Computed values

## Sc2MoAl2Ga (space group C2/m), +1.8% shear strain between [010] and [100]
AM05 results
D(E) averaged from about 0.2 eV below to about 0.2 eV above EF: 0.777 states/eV per atom